Calculated properties

With r2SCAN with HSE06 band edges, we obtain for nickel substituting for gallium in CuAu-ordered Ga$_{0.5}$Al$_{0.5}$As (chemically ordered alloy, elemental reservoirs (Δμ$_{i}$ = 0 for all species)) (remark: not checked against measurements) a formation energy with Fermi level in mid gap of 1.62 eV and a most stable charge with Fermi level in mid gap of -1 e.